First-principles data

AmCl3 (P63/m), (0001) surface, 4.1 Å film by LDA+U → E_vac − E_CBM 5.77 eV
La3RuSn, (010) film, about 7 Å thick (on the ordered crystal's own axes) by DFT (r2SCAN) → DOS within ~0.2 eV of EF 0.762 states/eV per atom
InAlAsSb (Pm), P substituting for Sb (next to 1 Al and 3 In), 1 in 6 by r2SCAN+D3(BJ)-ATM → substitution energy E_sub -0.63 eV
In₃AlN₃P (No. 156) by DFT (LDA) → DOS within ~0.4 eV of EF 0.090 states/eV per atom
Y₂NiSi₂ (No. 12), (001) facet, slab thickness = 8.8 Å by DFT (LDA) → DOS within ~0.2 eV of EF 0.542 states/eV per atom
Te4O9 (R-3), Se substituting for O (site 2 of 3), 1 in 18 by SCAN (remark: doubtful: it includes the strain energy of another functional's geometry) → substitution energy E_sub 3.26 eV
Ga₃NAsSb (No. 44), (010) facet, slab thickness = 3.9 Å by DFT (LDA) (remark: doubtful: it includes the strain energy of another functional's geometry) → surface energy σ 0.47 J/m2
Ba₂Nb₂O₇ (No. 12), (110) facet, slab thickness = 6.2 Å by DFT (r2SCAN) → E_vac − E_CBM 1.70 eV
MnCoPd₃Ni₃ (No. 99), vanadium replacing Mn, substituted fraction x = 1/4 by DFT (r2SCAN) (remark: doubtful) → DOS within ~0.4 eV of EF 0.807 states/eV per atom, spin polarization near the Fermi level -51.82 %, total spin moment per cell 29.89 Bohr magnetons, largest local magnetic moment (spin contribution) 3.883 Bohr magnetons
KCrSeTe (R3m), neutral Se vacancy, 28-atom cell by DFT (r2SCAN) → computed maximum gap around the Fermi energy 0.357 eV, computed energy separation between the highest filled and lowest empty states 0.000 eV
In3Ga5P2As6 (Cm), Se substituting for As (site 2 of 6), 1 in 18 by hybrid DFT (HSE06) → computed maximum gap around the Fermi energy 0.334 eV, computed energy separation between the highest filled and lowest empty states 0.000 eV
La₈AsP₃Se₄ (No. 5) by DFT (r2SCAN) → formation energy per atom -2.12 eV atom⁻¹
Zr₃AlS (No. 63), neutral Al antisite on the Zr site (Al(Zr)) (15-fold site), supercell size: 30 atoms by r2SCAN+SOC → DOS within ~0.4 eV of EF 0.595 states/eV per atom
TaNbWMo (No. 99), (110) facet, slab thickness = 11.3 Å by vdW-DF-C09 → work function φ 4.38 eV
CrSeI (No. 59) by DFT (r2SCAN) → largest local magnetic moment (spin contribution) 3.156 Bohr magnetons
Y₂IrRh₃Ge₄ (No. 115), neutral Ir self-interstitial (Irᵢ), 30-atom supercell, referenced to the pure elements by r2SCAN-L (remark: doubtful: it includes the strain energy of another functional's geometry) → formation enthalpy 2.25 eV
Ti₆C₅F (No. 12), neutral C vacancy defect (Vac(C)) (site 2 of 3), 36-atom supercell, referenced to the pure elements by r2SCAN+rVV10 → formation enthalpy 2.37 eV
Mg₃Gd (No. 225), (110) facet, slab thickness = 7.7 Å by TASK (remark: not the ground state) → spin polarization near the Fermi level -20.85 %, largest local magnetic moment (spin contribution) 7.164 Bohr magnetons
Hf₂WGa₂ (No. 127) by optPBE-vdW → DOS within ~0.4 eV of EF 0.572 states/eV per atom
Cd2SPo (I-42d), (110) surface, 6.7 Å film by HSEsol → computed minimum direct band gap 1.906 eV
SrZn₂, thin film exposing the (10-11) face, ~14 Å thick by HISS → work function φ 2.60 eV
BaVNiAs₂ (No. 119), Zn replacing Ni (Zn(Ni)), substituted fraction x = 1/5 by BEEF-vdW → DOS within ~0.4 eV of EF 0.517 states/eV per atom, spin polarization near the Fermi level 49.67 %, total spin moment per cell 6.9 Bohr magnetons, largest local magnetic moment (spin contribution) 1.497 Bohr magnetons
BaScCuTe₂Se (No. 36) by DFT (r2SCAN) → formation energy per atom -1.48 eV atom⁻¹
MgSc₅ (No. 187), Mn replacing Sc (Mn(Sc)) (site 1 of 3), substituted fraction x = 1/20 by PET-OMat-S (machine-learned potential) → substitution energy E_sub 0.49 eV